DFT results

CoPtCu₆ in P-6m2, with the lattice vectors of CoPtNi₆; PET-OMat-S (machine-learned potential); elastic constant C44 52.92 GPa; Poisson's ratio (Voigt–Reuss–Hill average) 0.367; polycrystalline longitudinal sound velocity 5.168 km/s; S-wave velocity of the polycrystalline material 2.368 km/s; Debye temperature from elastic constants 351.8 K
LuCoGaO4 in Cm, at 6 GPa; DFT-PBEsol; maximum spin magnetic moment on a single atom 2.277 μB
Ba₂Ag₂O₂Se in Immm; MACE-MPA-0+D3(BJ) (machine-learned potential); formation energy from the elements -1.4 eV per atom
MgLa2C2 in I4/mmm; DFT-HSE06 (remark: doubtful: it includes the strain energy of another functional's geometry); formation energy from the elements 0.1 eV per atom
Zn₂PbAs₃ in Cm; DFT-HSE06; calculated energy gap 0.0 eV
Rb₂WClI₂Br₃ in Fmm2, +1% strain along the [100] axis, no transverse cell relaxation; DFT-HSE06 (remark: doubtful); calculated lowest direct band-gap energy E_dir 0.303 eV
Pd₆SbTe₂ in I4mm; PET-OMat-S (machine-learned potential); formation energy from the elements -0.4 eV per atom
Mn₅FeCo₄ in P4/mmm; DFT-r2SCAN (remark: doubtful); K0 171 GPa